Si dangling bond bonded to two C atoms and one N atom near the interface between nitrided SiO2 and 4H-SiC(11-20), 0.6 Å into the 4H-SiC from interface 2, total charge 0, reaction: Si• + H2O → Si-OH + H / r²SCAN (remark: one path at one site in one model; the bonds that change differ from those named; an end point may not be fully relaxed; the reactants have a lower arrangement; not checked against measurements) / energy of the initial state with respect to the neutral dangling bond plus free H$_{2}$O: -0.20 eV